Simulation summary

At the r2SCAN+rVV10 level, CaLu₂ZrSeS₅ (space group P1) shows a static dielectric constant for point-charge screening of 19.1.
According to DFT-r2SCAN, Ta₃Sb₅O₁₆ (space group P1) has a static dielectric constant for point-charge screening of 28.0.
At the r2SCAN+rVV10 level, Ca₂MgTe₃ (space group C2/m) shows a static dielectric constant for point-charge screening of 14.4.
According to r2SCAN+rVV10, ZnGa₂SiAs₄ (space group I4̄2m) has a static dielectric constant for point-charge screening of 13.0.
At the DFT-r2SCAN level, Bi₂MgO₄ (space group P4₂/mbc) shows a static dielectric constant for point-charge screening of 12.4.
At the DFT-r2SCAN level, NaZnInS3 (space group R3m) shows a static dielectric constant for point-charge screening of 11.5.
At the DFT-r2SCAN level, RbBaZrNbO₆ (space group P4₂/mmc) shows a static dielectric constant for point-charge screening of 228.3.
At the r2SCAN+rVV10 level, SrCa₂Cd₂S₅ (space group R3m) shows a static dielectric constant for point-charge screening of 15.0.